Calculated properties

## monoclinic (P21/c) HfO2 with Ho on 18.8% of the cation sites and compensating vacancies on 4.69% of the O sites, stress-free, one quasi-random Hf26Ho6O61 cell
r2SCAN+rVV10 results
effective coordination number of holmium: 6.6
average first-shell bond length of Ho: 2.276 Å
effective coordination number of hafnium: 6.4
average first-shell bond length of Hf: 2.116 Å
effective coordination number of oxygen: 3.3
average first-shell bond length of O: 2.137 Å